Calculated properties

Compound  Symmetry  Method  Remark  Result
ErMn2  P63/mmc  r2SCAN  -  bulk modulus 58 GPa
CuNiPtZn  F-43m  r2SCAN  -  theoretical band gap with spin-orbit coupling 0.00 eV
NiGe(BO3)2  R-3  r2SCAN+U  -  theoretical least direct gap slope with log volume -4.31 eV; log moment slope with log volume -0.03; hydrostatic bulk modulus 185 GPa
Au2F12Mg  C2/c  r2SCAN  -  gap slope with pressure -1.5 meV/GPa; theoretical gap slope with log volume 0.04 eV; theoretical least direct gap slope with log volume 0.04 eV; hydrostatic bulk modulus 28.1 GPa
Ba4LaRu3O12  Cm  r2SCAN  -  largest spin moment within a sphere 1.30 μB
LiPaIr  P4/nmm  r2SCAN  -  states at the Fermi level 0.49 per eV per atom
Ni2S6Ta9  P-62m  r2SCAN  -  states at the Fermi level per eV per atom of its element (Ni 3d) 0.53; states at the Fermi level per eV per atom of its element (Ta 5d) 0.43; states at the Fermi level per eV per atom of its element (S 3p) 0.057
Al11FeY  C2/m  r2SCAN  -  shear modulus 47.4 GPa; Young's modulus 121 GPa; Poisson ratio 0.28; density 3.44 g/cm³; hydrostatic bulk modulus 89.7 GPa; universal anisotropy index 0.39
CaIn2Sb2  P63/mmc  r2SCAN+rVV10  -  mean Bader charge (Ca) 1.43 e; mean Bader charge (In) 0.41 e; mean Bader charge (Sb) -1.13 e
Ni2O6PaTl3  C2/m  r2SCAN+U  -  electron mass (along a) 0.28 m_e; electron mass (along b) 0.36 m_e; electron mass (normal to the ab plane) 5.2 m_e
AlCu9Sr2  Cmmm  r2SCAN  -  states at the Fermi level 0.45 per eV per atom
Rh3PtGe4  Pm  r2SCAN  -  volume 15.4 Å³ per atom
NpOBr4  I4/m  r2SCAN+rVV10  -  volume 29.7 Å³ per atom
Sr2H3Br  P-3m1  r2SCAN  -  distance to the next valence band 2.63 eV
BaGaPt2  R-3m  r2SCAN  -  wavelength (dip in reflectance) 430 nm; reflectance (dip in reflectance) 40 %
Co2HfSc2  C2/c  r2SCAN  -  unscreened plasma energy of free electrons 2.59 eV; least unscreened plasma energy over polarisations 2.20 eV; lowest plasmon 14.59 eV; sunlight absorbed by an opaque piece 41 %; daylight through a 10 nm film 19 %; width of hyperbolic range 0.00 eV
C19H16BrOP  P21  HSE06  -  theoretical band gap 4.15 eV
O6Re2Sb  C2/c  r2SCAN  -  colour CIELAB (L*) 54; colour CIELAB (a*) 7; colour CIELAB (b*) -3; colour CIELAB (C*) 8
GaPtRh4  Cmmm  r2SCAN  -  permittivity at 633 nm (ε1) -20; permittivity at 633 nm (ε2) 29
Cs2CuPuI6  C2/m  r2SCAN+rVV10  -  formation energy -1.33 eV per atom
pyrochlore O7Rh2Y2  -  r2SCAN  -  absorption of a small sphere in water (400 to 700 nm) 2.4 μm²/μm³; absorption of a small sphere in water (700 to 1350 nm) 8.4 μm²/μm³
AsGaSSi  P3m1  r2SCAN+rVV10  -  electrons per atom (filled shells, As 4p) 3.5; band centre from the valence band top (filled shells, As 4p) -3.24 eV; electrons per atom (filled shells, S 3p) 4.5; band centre from the valence band top (filled shells, S 3p) -4.04 eV
Cl2FFeK  P4/mmm  r2SCAN+U shifted to the HSE06 gap  -  onset of direct absorption at 1 per μm 5.47 eV; theoretical onset above band gap 1.36 eV; onset of direct absorption at 10 per μm 5.85 eV; direct absorption at 589 nm 0.00 per μm; efficiency of an ideal solar cell 0.5 μm thick by direct absorption 0.0 %
MgO6TeTi  P-31c  r2SCAN  -  r2SCAN gap without the coupling 3.01 eV
CsNa2Cl3·2H2O  C2/c  r2SCAN shifted to the HSE06 gap  -  refractive index at 589 nm (at 5° from c) 1.57; refractive index at 589 nm (along b) 1.59; refractive index at 589 nm (nearly perpendicular to the bc plane) 1.60
MoCrRh6  P4/mmm  r2SCAN  metallic, and in good metals electrons carry most of the heat  bulk over shear modulus 1.63; longitudinal sound speed 6.44 km/s; transverse sound speed 3.74 km/s; mean sound speed 4.15 km/s; Debye temperature 514 K; minimum lattice thermal conductivity 1.3 W/(m K)
Al2Ca3Sn4  C2/m  r2SCAN  -  interband ε2 (3 eV) 22; interband ε2 (5 eV) 5.6
As3CoMn3Ru2  Amm2  r2SCAN  -  resistivity times mean free path along worst axis 37.6 ×10⁻¹⁶ Ω m²; spin polarisation of current -35 %
F12InNa6  R-3  r2SCAN  -  electron effective mass 3.80 electron masses
Ta3Sb2S6  P63/mcm  r2SCAN  -  resistivity times mean free path along worst axis 54.4 ×10⁻¹⁶ Ω m²
Ca5LaTe6  C2/m  r2SCAN+rVV10  -  electrons per atom (filled shells, La 5d) 2.1; electrons per atom (filled shells, La 4f) 0.2; band centre from the Fermi level (filled shells, La 4f) -3.11 eV; electrons per atom (filled shells, Te 5s) 1.8; band centre from the Fermi level (filled shells, Te 5s) -12.27 eV; electrons per atom (filled shells, Te 5p) 5.2
Ag5Au2Ge  Pbam  r2SCAN  -  mean Bader basin volume (Ag) 16.5 Å³; mean Bader basin volume (Au) 20.1 Å³; mean Bader basin volume (Ge) 16.5 Å³